{"compound": "ScTa2Al4", "space_group": "I4/mmm, no. 139", "system": "Ti replacing Ta, substituted fraction x = 1/8", "method": "r²SCAN", "ΔE_sub [eV]": -0.20}
{"compound": "Li2ZnGeSe4", "space_group": "Pc, no. 7", "system": "S replacing Se (site 3 of 4), substituted fraction x = 1/16", "method": "HSE06", "ΔE_sub [eV]": -0.20}
{"compound": "TaMo3Se7Te", "space_group": "P3m1, no. 156", "system": "P replacing Te, substituted fraction x = 1/4", "method": "rVV10", "remark": "doubtful: the cells may differ in a second way, such as a distortion that only some of them made, so their differences needn't come from the stated change", "ΔE_sub [eV]": 0.32}
{"compound": "AgAlSnSe4", "space_group": "Imma, no. 74", "system": "Br replacing Se (next to 1 Ag, 2 Al and 1 Sn), substituted fraction x = 1/16", "method": "SCAN", "remark": "doubtful: it includes the strain energy of another functional's geometry", "ΔE_sub [eV]": -0.37}
{"compound": "ordered Sn0.6Ge0.4", "space_group": "F222, no. 22", "system": "Si replacing Sn (site 2 of 3), substituted fraction x = 1/18", "method": "r2SCAN+SOC", "remark": "doubtful: it includes the strain energy of another functional's geometry", "ΔE_sub [eV]": 0.23}
{"compound": "ZrGe2N4", "space_group": "R3m, no. 160", "system": "Ga replacing Ge (3-fold site), substituted fraction x = 1/8", "method": "HSE06", "remark": "doubtful: it includes the strain energy of another functional's geometry", "ΔE_sub [eV]": 0.97}
{"compound": "L12 Pt3Sn", "space_group": "Pm-3m", "system": "Ti substituting for Sn, 1 in 8", "method": "mBEEF", "remark": "doubtful: it includes the strain energy of another functional's geometry", "ΔE_sub [eV]": -2.31}
{"compound": "Ga4P3Sb", "space_group": "P1", "system": "Te substituting for Sb, 1 in 4", "method": "LDA", "remark": "doubtful: it includes the strain energy of another functional's geometry", "ΔE_sub [eV]": 0.39}
{"compound": "MnPd5S", "space_group": "P4/mmm, no. 123", "system": "vanadium replacing Mn, substituted fraction x = 1/4", "method": "PBEsol", "ΔE_sub [eV]": 0.03}
{"compound": "NiSi (nickel monosilicide)", "space_group": "Pmmn, no. 59", "system": "Mg replacing Ni, substituted fraction x = 1/16", "method": "LDA", "remark": "doubtful: it includes the strain energy of another functional's geometry", "ΔE_sub [eV]": 3.01}
{"compound": "Ti2Pd9Ge", "space_group": "P4/mmm", "system": "Li substituting for Pd (site 3 of 4), 1 in 36", "method": "PBEsol", "ΔE_sub [eV]": 0.55}
{"compound": "La5Ge2Te", "space_group": "Fmmm, no. 69", "system": "Bi replacing Ge (site 2 of 2), substituted fraction x = 1/8", "method": "PBEsol", "ΔE_sub [eV]": 0.15}
{"compound": "Mg2Rh5GaB2", "space_group": "P4/mbm", "system": "In substituting for Ga, 1 in 4", "method": "HSE06", "ΔE_sub [eV]": 1.16}
{"compound": "T′-La438", "system": "Fe replacing Ni (site 1 of 2), substituted fraction x = 1/6", "method": "PBEsol", "remark": "doubtful: the cells may be in different spin or electronic states, so their differences needn't come from the stated change", "ΔE_sub [eV]": -0.12}
{"compound": "ordered CaZn2Ge0.5Si1.5", "space_group": "C222, no. 21", "system": "Ga replacing Si (5-fold site), substituted fraction x = 1/9", "method": "PBEsol", "ΔE_sub [eV]": 0.01}
{"compound": "CaZn2Sb2", "space_group": "Amm2, no. 38", "system": "P replacing Sb (8-fold site), substituted fraction x = 1/12", "method": "HSE06", "remark": "doubtful: it includes the strain energy of another functional's geometry", "ΔE_sub [eV]": -0.10}
{"compound": "Ti13Nb3", "space_group": "Amm2, no. 38", "system": "Hf replacing Ti (site 1 of 7), substituted fraction x = 1/26", "method": "vdW-DF2", "remark": "doubtful: it includes the strain energy of another functional's geometry", "ΔE_sub [eV]": 0.18}
{"compound": "Hf6CuZn5", "space_group": "C2/m, no. 12", "system": "Ga replacing Zn (site 1 of 3), substituted fraction x = 1/10", "method": "HSE06", "ΔE_sub [eV]": -0.74}
{"compound": "ordered Hf0.8Zr0.2S1.6Te0.4", "space_group": "P3m1, no. 156", "system": "As replacing S (site 2 of 8), substituted fraction x = 1/24", "method": "MACE-MPA-0 (machine-learned potential)", "remark": "doubtful: it includes the strain energy of another functional's geometry", "ΔE_sub [eV]": 2.41}
{"compound": "Ag5Sn2", "space_group": "P-1, no. 2", "system": "Au replacing Ag (next to 8 Ag and 4 Sn), substituted fraction x = 1/20", "method": "GAM", "remark": "doubtful: it includes the strain energy of another functional's geometry", "ΔE_sub [eV]": -0.14}
{"compound": "double perovskite MgLa2GeO6", "system": "Ag replacing Mg, substituted fraction x = 1/4", "method": "r²SCAN", "ΔE_sub [eV]": 7.49}
{"compound": "VNbO4", "space_group": "Pmma, no. 51", "system": "Hf replacing vanadium, substituted fraction x = 1/4", "method": "PBEsol", "ΔE_sub [eV]": -2.24}
{"compound": "B3 beryllium telluride", "system": "Si replacing Te, substituted fraction x = 1/27", "method": "MACE-MPA-0 (machine-learned potential)", "ΔE_sub [eV]": 2.62}
{"compound": "SnGe2Si3N8", "space_group": "Imm2", "system": "P substituting for N (next to 2 Ge and 2 Si), 1 in 16", "method": "PBEsol", "ΔE_sub [eV]": 3.39}